## scission of surface-bound Al(C2H5)3 into surface-bound Al(C2H5)2 and C2H5 on the Al/Ir termination of IrAl(110)
r2SCAN+rVV10//rev-vdW-DF2 results
remark: the same calculation in rev-vdW-DF2 missed its lab check; a bond is so stretched that an adsorbate may be little more than its pieces; it probably has a faster way to split; no saddle, as the path falls straight to the products
forward barrier on the proposed reaction coordinate, measured from the adsorbed reactant: 0.00 eV

## *SiSiSi → *Si2 + *Si over Mo(110)
r2SCAN+rVV10//rev-vdW-DF2 results
remark: the same calculation in rev-vdW-DF2 missed its lab check; no saddle, as the path falls straight to the products
forward barrier on the proposed reaction coordinate, measured from the adsorbed reactant: 0.62 eV

## decomposition of adsorbed Al(CH3CH(CH2)CH3)(CH3) to adsorbed Al(CH3) and CH3CH(CH2)CH3 on aluminum-terminated Al3Ta(110)
rev-vdW-DF2 results
remark: this method missed its lab check; no saddle was found on the path; the top lies below the separated reactants or products
forward barrier on the proposed reaction coordinate, measured from the adsorbed reactant: 0.09 eV

## the reaction AlH(CH3)2Cl* → Al(CH3)2Cl* + H* on Al-terminated Al3Ti(110)
r2SCAN+rVV10//rev-vdW-DF2 results
remark: the same calculation in rev-vdW-DF2 missed its lab check; no saddle was found on the path; the top lies below the separated reactants or products
forward barrier on the proposed reaction coordinate, measured from the adsorbed reactant: 0.06 eV

## the reaction WOBr3* → WBr3* + O* on W(110)
r2SCAN+rVV10//rev-vdW-DF2 results
remark: the same calculation in rev-vdW-DF2 missed its lab check; a bond is so stretched that an adsorbate may be little more than its pieces; the barrier may be far too high, as the path may not begin at the reactant's lowest pose; no saddle, as the path falls straight to the products; a reactant or product has no intact minimum; further bonds break past the saddle
forward barrier on the proposed reaction coordinate, measured from the adsorbed reactant: 0.39 eV

## the reaction Co(CH3C(CH2)CH3)(tmeda)Cl* → Co(tmeda)Cl* + CH3C(CH2)CH3* on Al/Co-terminated CoAl(110), tmeda: tetramethylethylenediamine
rev-vdW-DF2 results
remark: this method missed its lab check; a bond is so stretched that an adsorbate may be little more than its pieces; the barrier may be far too high, as the path may not begin at the reactant's lowest pose; no saddle, as the path falls straight to the products; further bonds break past the saddle
forward barrier on the proposed reaction coordinate, measured from the adsorbed reactant: 0.32 eV

## reaction Ru(CH3C(O)CHC(CH2)O)(acac)(CO)2* → Ru(acac)(CO)2* + CH3C(O)CHC(CH2)O* on Ru(0001), acac: acetylacetonate
optB88-vdW//rev-vdW-DF2 results
remark: the same calculation in rev-vdW-DF2 missed its lab check; no saddle, as the path falls straight to the products
forward barrier on the proposed reaction coordinate, measured from the adsorbed reactant: 0.47 eV

## formation of MoO2(NH2)Br* and HBr* from MoO2(HBr)(NH2)Br* on the Mo/N-terminated (001) facet of β-phase Mo2N
optB88-vdW//rev-vdW-DF2 results
remark: the same calculation in rev-vdW-DF2 missed its lab check; the barrier may be far too high, as the path may not begin at the reactant's lowest pose; no saddle, as the path falls straight to the products
forward barrier on the proposed reaction coordinate, measured from the adsorbed reactant: 2.79 eV

## surface reaction AlH(CH3)2Cl_ads → AlH(CH3)2_ads + Cl_ads on Al3Sc(111), Al/Sc termination
optB88-vdW//rev-vdW-DF2 results
remark: the same calculation in rev-vdW-DF2 missed its lab check; no saddle, as the path falls straight to the products
forward barrier on the proposed reaction coordinate, measured from the adsorbed reactant: 0.19 eV

## the reaction SiHCl* → SiCl* + H* on Si-terminated hexagonal MoSi2(10-11)
optB88-vdW//rev-vdW-DF2 results
remark: the same calculation in rev-vdW-DF2 missed its lab check; an earlier saddle may be higher; no saddle was found on the path
forward barrier on the proposed reaction coordinate, measured from the adsorbed reactant: 0.20 eV

## dissociation of adsorbed SiClI into adsorbed SiCl and an adsorbed I atom on Si-terminated IrSi(011) (axes b < a < c)
optB88-vdW//rev-vdW-DF2 results
remark: the same calculation in rev-vdW-DF2 missed its lab check; no saddle, as the path falls straight to the products
forward barrier on the proposed reaction coordinate, measured from the adsorbed reactant: 0.39 eV

## C54-TiSi2(111) surface step Si2H6(a) → SiH3SiH2(a) + H(a) (Si-terminated, 4.4 CH3CH(CH3)O/nm² preadsorbed), cell cross-section 1.36 nm^2
rev-vdW-DF2 results
remark: this method missed its lab check on clean surfaces' barriers; the surface itself rearranges; the layer rearranges into a lower form than its reference; an adsorbed state may be short-lived; the layer has a lower arrangement that the search missed; counts from the reactant's rearranged layer; the top may be too high, as its layer is in a higher form than the reactant's; the search may have missed a lower arrangement of the layer; the barrier may be far too high, as the top wasn't joined to the reactant; no saddle, as the path falls straight to the products; further bonds break past the saddle
forward barrier on the proposed reaction coordinate, measured from the adsorbed reactant: 0.96 eV